DFT results

We ran vdW-DF2 on a Bi atom occupying a Ca lattice site (BiCa) in fluorite CaF2 (substitution level 1/16) and found that its total spin moment per cell is 0.999 μB and its maximum spin magnetic moment on a single atom is 0.422 μB.

When a Cd atom occupying a W lattice site (CdW) (6-fold site) in La2W2O9 (space group P-1) (substitution level 1/4) is calculated with r2SCAN+D3(BJ), the total spin moment per cell is 4 μB and the maximum spin magnetic moment on a single atom is 0.888 μB.

When a Mg atom occupying an Al lattice site (MgAl) in AlSBr (space group C2/m) (substitution level 1/12) is calculated with rVV10, the total spin moment per cell is 1 μB and the maximum spin magnetic moment on a single atom is 0.391 μB.

When In substituting for Ti (site 1 of 2) in HfTi2SiC4 (space group P3m1) (1 in 8) is calculated with DFT-LDA (remark: doubtful), the total spin moment per cell is 0.001 μB and the maximum spin magnetic moment on a single atom is 0.000 μB.

We ran GGA-PBEsol on a Hg atom occupying an In lattice site (HgIn) (site 2 of 4) in ordered In0.8Al0.2P0.4As0.6 (space group Cm) (substitution level 1/12) (remark: doubtful) and found that its total spin moment per cell is 0.108 μB and its maximum spin magnetic moment on a single atom is 0.009 μB.

We ran r2SCAN+rVV10 on a Co atom occupying a W lattice site (CoW) in WO3 (space group P-42_1m) (substitution level 1/8) and found that its total spin moment per cell is 3 μB and its maximum spin magnetic moment on a single atom is 0.913 μB.

We ran GGA-PBEsol on a Ti atom occupying a vanadium lattice site (Ti_V) in Sr2V2O7 (space group C2/m) (substitution level 1/6) and found that its total spin moment per cell is 1 μB and its maximum spin magnetic moment on a single atom is 0.303 μB.

We ran r²SCAN on a neutral Sc self-interstitial (Sc_i) in Cs2RbScAt6 (space group Fm-3m) (cell size N_atoms = 30) (remark: doubtful: two programs disagree under PBEsol) and found that its total spin moment per cell is 0.002 μB.

When an Al atom occupying a Ge lattice site (AlGe) (3-fold site) in ZrGe2N4 (space group R3m) (substitution level 1/8) is calculated with HLE17, the total spin moment per cell is 0.999 μB and the maximum spin magnetic moment on a single atom is 0.084 μB.

When a Cd atom occupying a Si lattice site (CdSi) in low quartz (SiO2) (substitution level 1/18) is calculated with GGA-PBEsol, the total spin moment per cell is 2 μB and the maximum spin magnetic moment on a single atom is 0.297 μB.

We ran HSE on a Te atom occupying a Br lattice site (TeBr) (6-fold site) in ordered Rb0.5Li0.5Br (space group P4/nmm) (substitution level 1/16) and found that its total spin moment per cell is 1 μB and its maximum spin magnetic moment on a single atom is 0.524 μB.

We ran r²SCAN on a neutral vacant In site (VIn) (site 4 of 4) in In2GaP2As (space group Cm) (cell size N_atoms = 36) (remark: doubtful: the moment doesn't fit the electron count, so bands are partly filled on this k-mesh) and found that its total spin moment per cell is 0.667 μB and its maximum spin magnetic moment on a single atom is 0.421 μB.

When an As atom occupying a Se lattice site (AsSe) (next to 4 Zn) in MgZn2SSe2 (space group Imm2) (substitution level 1/10) is calculated with r2SCAN+D4, the total spin moment per cell is 1 μB and the maximum spin magnetic moment on a single atom is 0.277 μB.

When a Cu atom occupying a Ca lattice site (CuCa) in CaMnF6 (space group R-3) (substitution level 1/4) is calculated with mBEEF, the total spin moment per cell is 13 μB and the maximum spin magnetic moment on a single atom is 2.762 μB.

When a Ge atom occupying a C lattice site (GeC) in Mn2ZnC (space group R-3m) (substitution level 1/7) is calculated with r²SCAN (remark: doubtful), the total spin moment per cell is 36.63 μB.

When a neutral Cs self-interstitial (Cs_i) in CsKSeF6 (space group P312) (cell size N_atoms = 27) is calculated with DFT-LDA, the total spin moment per cell is 0.999 μB and the maximum spin magnetic moment on a single atom is 0.160 μB.

We ran r²SCAN on Se substituting for Br (site 1 of 4) in CsTlBr4 (space group P212121) (3.12% Se) and found that its total spin moment per cell is 1 μB and its maximum spin magnetic moment on a single atom is 0.586 μB.

We ran DFT-LDA on O substituting for Cl (site 3 of 3) in TiN3Cl3 (space group P-1) (16.7% O) and found that its total spin moment per cell is 0.997 μB and its maximum spin magnetic moment on a single atom is 0.249 μB.

When a Sb atom occupying a Se lattice site (SbSe) (site 4 of 5) in ordered W0.25Mo0.75S0.75Se1.25 (space group Pm) (substitution level 1/10) is calculated with rVV10 (remark: doubtful), the total spin moment per cell is 0.295 μB and the maximum spin magnetic moment on a single atom is 0.066 μB.

We ran AM05 on neutral P on the Ga site (PGa) (site 2 of 2) in ordered In0.375Ga0.375Al0.25P (space group P-4) (cell size N_atoms = 32) (remark: doubtful) and found that its total spin moment per cell is 0.182 μB and its maximum spin magnetic moment on a single atom is 0.030 μB.

When Ge substituting for P in SnP2O6F2 (space group P-3) (1 in 6) is calculated with rev-vdW-DF2, the total spin moment per cell is 1 μB and the maximum spin magnetic moment on a single atom is 0.181 μB.

When neutral Ar at an interstitial site (Ar_i) in ZrVI6 (space group P-31m) (cell size N_atoms = 24) is calculated with DFT-LDA (remark: not the ground state; doubtful: the moment doesn't fit the electron count, so bands are partly filled on this k-mesh), the total spin moment per cell is 8.037 μB and the maximum spin magnetic moment on a single atom is 2.177 μB.

When a Zn atom occupying an Al lattice site (ZnAl) (site 3 of 4) in CdAl4As4S (space group R3m) (substitution level 1/16) is calculated with DFT-LDA (remark: doubtful: the moment doesn't fit the electron count, so bands are partly filled on this k-mesh), the total spin moment per cell is 0.555 μB and the maximum spin magnetic moment on a single atom is 0.106 μB.

When a Mg atom occupying a W lattice site (MgW) in scheelite-type CaWO4 (substitution level 1/8) is calculated with SOGGA, the total spin moment per cell is 3.999 μB and the maximum spin magnetic moment on a single atom is 0.672 μB.